Calculated properties

Crystal & Case & Method & Bader atomic charge Q(Ga) of the reacting atom in the transition-state structure [e] & Bader atomic charge Q(As) of the reacting atom in the transition-state structure [e] & Bader atomic charge Q(P) of the reacting atom in the transition-state structure [e] & Bader atomic charge Q(H) of the reacting atom in the transition-state structure [e] \\
\hline
clean GaAs(110) & reaction PH2C(CH3)3(g) → PHC(CH3)3* + H* (dissociative adsorption; PHC(CH3)3 goes to the As atom and H to the Ga atom) at two top atoms that face each other across a trough (bare Ga and bare As), 1.35 nm² cell & r2SCAN+rVV10 & 0.78 & -0.62 & 1.05 & -0.34 \\